Co3PaO6 [P-1]; r2SCAN+U; minimum Co–O interatomic distance: 1.83 angstrom; minimum Pa–O interatomic distance: 2.10 angstrom
Y$_2$PtSi [#38]; r2SCAN; real part of the dielectric function at 633 nm: -0.06; imaginary dielectric function ε$_2$(633 nm): 21
zinc iodate [#4]; r2SCAN; B/G ratio: 1.86; longitudinal speed of sound: 3.50 km/s; shear sound velocity: 1.96 km/s; mean acoustic wave velocity: 2.18 km/s; θ$_{Debye}$: 264 K; κ$_{ph}$,min: 0.68 W m-1 K-1
Sc4In3 [R-3]; r2SCAN; number of 3d electrons per scandium atom in filled states: 1.8; barycentre of the filled part of the Sc 3d band referenced to the Fermi energy: -1.33 eV; number of 5s electrons per indium atom in filled states: 1.2; barycentre of the filled part of the In 5s band referenced to the Fermi energy: -5.89 eV; number of 5p electrons per indium atom in filled states: 2.6; barycentre of the filled part of the In 5p band referenced to the Fermi energy: -2.22 eV
BaSr$_2$RhO$_5$ [#71]; r2SCAN; elastic constant C$_{44}$: 69.1 GPa; elastic constant C$_{55}$: 56.5 GPa; elastic constant C$_{66}$: 31.6 GPa
Hf$_3$Co$_2$Cu [#123]; r2SCAN; elastic constant C$_{11}$: 232 GPa; elastic constant C$_{12}$: 90.7 GPa; elastic constant C$_{13}$: 107 GPa; elastic constant C$_{33}$: 230 GPa; elastic constant C$_{44}$: 77.7 GPa; elastic constant C$_{66}$: 76.0 GPa
ZnMn$_3$O$_7$ [#148]; r2SCAN+U; T$_C$: 45 K; T$_{MF}$: 108 K; Curie-Weiss temperature θ$_{CW}$: 108 K; width of the magnon spectrum: 31 meV; stiffness constant D in the magnon dispersion E = Dq²: 10 meV Å²; magnetic exchange stiffness (A$_{ex}$): 0.32 pJ/m
high-pressure orthorhombic iron tetraphosphide; r2SCAN shifted to the HSE06 gap; long-wavelength refractive index: 3.80; high-frequency dielectric constant: 14.5; n at 589 nm: 4.36; Δn (long-wavelength limit): 0.133; optical anisotropy Δn (589 nm): 0.342; direct-transition absorption onset at α = 1 × 10⁴ cm⁻¹: 2.24 eV
LiAg$_2$Cl$_4$ [#74]; r2SCAN; volume: 22 Å³ per atom
Cs2NaInH6 [Fm-3m]; r2SCAN; E$_f$: -0.2 eV per atom
Bi$_3$OTe$_3$ [#176]; r2SCAN+rVV10; intraband plasma frequency: 4.18 eV; rms Fermi velocity ⟨v_F²⟩^(1/2): 11.0 ×10⁵ m/s; product of resistivity and mean free path: 32.8 ×10⁻¹⁶ Ω m²; ħω_p,min: 0.72 eV; maximum plasma frequency: 7.17 eV; resistivity–mean free path product along the best axis: 11.2 ×10⁻¹⁶ Ω m²
BaSrAl$_4$O$_8$ [#162]; HSE06; theoretical smallest direct gap: 6.19 eV; theoretical E$_g$ (with SOC): 6.17 eV